First-principles data

- pristine Ni(111), ordered monolayer of the thiol C6H6S (R-SH → RS* + ½ H2, R = phenyl): optB88-vdW on rev-vdW-DF2 geometries (remark: not checked against measurements; a small difference, which magnifies errors; at one density or more, a ring has leant over, and binds through its carbons) reaction energy per added molecule (on going from 3.21 to 3.85 per nm², negative if favourable) -2.0 eV, reaction energy per added molecule (on going from 3.85 to 4.81 per nm², negative if favourable) -2.0 eV
- rutile germania [P4_2/mnm], arsenic-on-germanium substitution paired with the hydrogen interstitial, charge 0, C1 symmetry, local vibrational mode: the highest of 2, mainly a stretch of O-H: DFT (r2SCAN) isotope shift of the harmonic wavenumber (D in place of the defect's H) -929.1 cm-1, harmonic H/D wavenumber ratio (D in place of the defect's H) 1.374, isotope shift of the harmonic wavenumber (¹⁸O in place of ¹⁶O at an O 0.98 Å from the defect's H) -10.9 cm-1